{"compound": "carbon at the Σ3 (112)[1-10] symmetric tilt grain boundary in fcc iridium", "system": "solute concentration at the boundary of 1 atom/0.72 nm²", "method": "r²SCAN", "remark": "not checked against measurements", "free-surface segregation energy from an interstitial site in bulk Ir (negative if bound) (solute at its most stable site on either fracture surface) [eV]": -2.57}